DFT (r2SCAN) gives substitutional copper on the silicon site in CoSi2 (Fm-3m) (remark: not checked against measurements) an E_f − E_f,min for Cu sites, Co-rich limit bounded by zero native defect formation energy of 0.89 eV, an E_f − E_f,min for Cu sites, Si-rich limit bounded by zero native defect formation energy of 2.30 eV and a defect formation energy relative to the lowest-energy Cu site, with chemical potentials halfway between their extremes of 1.60 eV.